Calculated properties

| formula | space group | theory | result |
|---|---|---|---|
| CeYbS3 | Cmcm | r²SCAN | largest sphere-integrated spin magnetic moment 0.70 μB |
| YMnPdSi2 | I-4m2 | r²SCAN | largest sphere-integrated spin magnetic moment 3.54 μB |
| Na2ScNpTe4 | P2/m | r2SCAN+rVV10 | largest sphere-integrated spin magnetic moment 3.80 μB |
| Cs4Fe2S5 | P-1 | r2SCAN+rVV10 | largest sphere-integrated spin magnetic moment 3.45 μB |
| Ti2FeNiIr2Ga2 | P-4m2 | r²SCAN | largest sphere-integrated spin magnetic moment 1.93 μB |
| K4AgNp3O12 | Im-3m | r2SCAN+U | largest sphere-integrated spin magnetic moment 1.05 μB |
| Mn2Pd8S | Immm | r²SCAN | largest sphere-integrated spin magnetic moment 4.23 μB |
| Rb3NiO3 | Cmcm | r2SCAN+U | largest sphere-integrated spin magnetic moment 1.72 μB |
| Ti2VO5 | C2/c | r2SCAN+U | largest sphere-integrated spin magnetic moment 2.02 μB; altermagnetic stabilisation energy, min E_other − min E_AM -5.2 meV per magnetic atom |
| BaGd2ZnO5 | Pnma | r²SCAN | largest sphere-integrated spin magnetic moment 6.87 μB; altermagnetic stabilisation energy, min E_other − min E_AM -0.3 meV per magnetic atom |
| RuHBrCl6 | C2 | r2SCAN+rVV10 | largest sphere-integrated spin magnetic moment 1.19 μB |
| K4Mn3Cl10 | I4/mmm | r2SCAN+U+rVV10 | largest sphere-integrated spin magnetic moment 4.43 μB |